Simulation summary

compound & space group & system & functional & result \\
\hline
CdZnTe2 & P3m1 & +1.5% uniaxial strain along [11-20] & GGA-PBEsol & lowest optical phonon frequency at Γ (imaginary shown as negative) 32.44 cm^-1 \\
Ga2Al3P5 & I-4m2 & - & GGA-PBE & lowest optical phonon frequency at Γ (imaginary shown as negative) 87.36 cm^-1; mean electronic dielectric constant ε$_∞$ 9.072; orientationally averaged refractive index in the long-wavelength limit 3.012 \\
orthorhombic ZrSn$_2$SiO$_8$ & Cmm2 & - & MACE-MPA-0 (machine-learned potential) & lowest optical phonon frequency at Γ (imaginary shown as negative) 110.0 cm^-1 \\
rhombohedral Y$_2$ScAlN$_4$ & R$\bar{3}$m & - & MACE-MPA-0 (machine-learned potential) & lowest optical phonon frequency at Γ (imaginary shown as negative) 99.92 cm^-1 \\
monoclinic PtCoB$_2$ & P2$_1$/m & - & PET-OMat-S (machine-learned potential) & lowest optical phonon frequency at Γ (imaginary shown as negative) 65.35 cm^-1 \\
monoclinic ordered W$_{0.5}$Mo$_{0.5}$Te$_2$ & Cm & at 3 GPa & PBE+D3(BJ) & lowest optical phonon frequency at Γ (imaginary shown as negative) 73.81 cm^-1 \\
orthorhombic ScNbH$_2$ & Pmmm & +0.8% uniaxial strain along [100] & GGA-PBE & lowest optical phonon frequency at Γ (imaginary shown as negative) 142.0 cm^-1 \\
GaAs & - & +2.25% shear strain between [110] and [001] & GGA-PBE & lowest optical phonon frequency at Γ (imaginary shown as negative) 248.7 cm^-1 \\
trigonal Ti$_2$NbN$_3$ & P$\bar{3}$m1 & - & PET-MAD-S 1.6 (machine-learned potential) & lowest optical phonon frequency at Γ (imaginary shown as negative) 142.1 cm^-1 \\
rhombohedral In$_2$NAs & R3m & -3% biaxial strain in the (0001) plane, other dimensions held & r2SCAN meta-GGA & lowest optical phonon frequency at Γ (imaginary shown as negative) 47.97 cm^-1 \\
WMoS4 & - & sheet, +0.75% biaxial strain in its plane & GGA-PBEsol & lowest optical phonon frequency at Γ (imaginary shown as negative) 142.1 cm^-1 \\
monoclinic NaAgO$_2$ & C2/m & +1.5% shear strain between [010] and [100] & GGA-PBEsol & lowest optical phonon frequency at Γ (imaginary shown as negative) 133.5 cm^-1 \\
rhombohedral InGa$_2$AlO$_6$ & R3 & - & SevenNet-0 (machine-learned potential) & lowest optical phonon frequency at Γ (imaginary shown as negative) 134.8 cm^-1 \\
erbium orthoniobate & I$\bar{4}$m2 & - & SevenNet-0 (machine-learned potential) & lowest optical phonon frequency at Γ (imaginary shown as negative) -152.0 cm^-1 \\
tetragonal YSc$_2$GaN$_4$ & P4mm & - & MACE-MPA-0 (machine-learned potential) & lowest optical phonon frequency at Γ (imaginary shown as negative) -205.2 cm^-1 \\
tr3-CaSi$_2$ & - & - & MACE-MPA-0 (machine-learned potential) & lowest optical phonon frequency at Γ (imaginary shown as negative) 162.2 cm^-1 \\
cubic LiCdPdSn & F$\bar{4}$3m & - & GGA-PBEsol & lowest optical phonon frequency at Γ (imaginary shown as negative) 121.9 cm^-1 \\
heazlewoodite-type Ni$_3$Se$_2$ & - & -1% biaxial strain in the (0001) plane & CHGNet 0.3.0 (machine-learned potential) & lowest optical phonon frequency at Γ (imaginary shown as negative) 98.57 cm^-1 \\
tetragonal ordered Mg$_{0.5}$Zn$_{0.5}$I$_2$ & I4$_1$/amd & - & PET-MAD-S 1.6 (machine-learned potential) & lowest optical phonon frequency at Γ (imaginary shown as negative) -108.9 cm^-1 \\
YSc2InN4 & I-4m2 & - & GGA-PBEsol & lowest optical phonon frequency at Γ (imaginary shown as negative) 138.7 cm^-1 \\
trigonal Ti$_2$CuAl & P3m1 & - & SevenNet-0 (machine-learned potential) & lowest optical phonon frequency at Γ (imaginary shown as negative) 65.07 cm^-1 \\
orthorhombic ordered Ta$_{0.5}$Nb$_{0.5}$Bi & Imm2 & - & GGA-PBEsol & lowest optical phonon frequency at Γ (imaginary shown as negative) 81.53 cm^-1 \\
α-Zr & P6$_3$/mmc & +1% uniaxial strain along [0001] & r2SCAN meta-GGA & lowest optical phonon frequency at Γ (imaginary shown as negative) 87.94 cm^-1 \\
Al2PSb & R3m & at 2 GPa & r2SCAN meta-GGA & lowest optical phonon frequency at Γ (imaginary shown as negative) 77.02 cm^-1 \\